{"formula": "Mg1 Pb2 S2 Se1", "sg": "P-3m1, #164", "case": "(11-20) surface, film thickness 8.1 Å", "xc": "DFT-PBEsol", "electron affinity χ [eV]": 3.41}
{"formula": "In1 Sb1 Sn1 Te4", "sg": "R3m, #160", "case": "nanosheet, layer count 1", "xc": "mBEEF", "remark": "doubtful", "electron affinity χ [eV]": 5.09}
{"formula": "S1 Se1 Zr1", "case": "nanosheet", "xc": "rev-vdW-DF2", "remark": "doubtful", "electron affinity χ [eV]": 5.28}
{"formula": "MgSnFeF6 (magnesium tin iron fluoride)", "sg": "C2, #5", "case": "(100) surface, film thickness 7.9 Å", "xc": "DFT-PBEsol", "electron affinity χ [eV]": 3.53}
{"formula": "CrGaSe3 (chromium gallium selenide)", "sg": "P2_1/m, #11", "case": "nanosheet, 2L", "xc": "DFT-r2SCAN", "electron affinity χ [eV]": 4.77}
{"formula": "Ba1 Si1 Te3", "sg": "P-1, #2", "case": "(100) surface, film thickness 22.6 Å", "xc": "PBEsol+D3(BJ)", "electron affinity χ [eV]": 3.55}
{"formula": "InSbSSe2", "case": "sheet", "xc": "DFT-HSE06", "remark": "doubtful", "electron affinity χ [eV]": 4.39}
{"formula": "BiNbO4 (bismuth orthoniobate)", "sg": "Cmc2_1, #36", "case": "(110) surface, film thickness 11.3 Å", "xc": "DFT (LDA)", "electron affinity χ [eV]": 4.21}
{"formula": "HgBiAs (mercury bismuth arsenide)", "case": "slab cut parallel to the (11-20) plane, with a thickness of about 8 Å", "xc": "DFT-r2SCAN", "electron affinity χ [eV]": 3.65}
{"formula": "K2PdS2 (potassium palladium sulfide)", "sg": "Pbam, #55", "case": "(100) surface, film thickness 6.8 Å", "xc": "DFT-r2SCAN", "electron affinity χ [eV]": 1.48}
{"formula": "BaAgVTe3 (barium silver vanadium telluride)", "sg": "P2_1/m, #11", "case": "(001) surface, film thickness 9.5 Å", "xc": "MS1", "electron affinity χ [eV]": 4.77}
{"formula": "BaAgSF", "sg": "P4/nmm", "case": "(100) surface, 8.4 Å film", "xc": "DFT-HSE06", "electron affinity χ [eV]": 2.10}
{"formula": "Ge1 Si2 Sn2", "sg": "C2/m, #12", "case": "(110) surface, H-terminated 8.2 Å slab", "xc": "DFT-r2SCAN", "electron affinity χ [eV]": 3.29}
{"formula": "SnHg3Se4 (tin mercury selenide)", "sg": "I-42m, #121", "case": "(100) surface, film thickness 15.7 Å", "xc": "DFT-HSE06", "electron affinity χ [eV]": 4.21}
{"formula": "LaOBr (lanthanum oxide bromide)", "case": "slab cut parallel to the (101) plane, around 14 angstroms thick, outermost lanthanum swapped out for yttrium", "xc": "DFT-HSE06", "electron affinity χ [eV]": 1.24}
{"formula": "KLi2Sb (potassium lithium antimonide)", "case": "slab cut parallel to the (010) plane, with a thickness of about 14 Å, orientation given in the ordered crystal's own axes", "xc": "DFT-r2SCAN", "electron affinity χ [eV]": 1.65}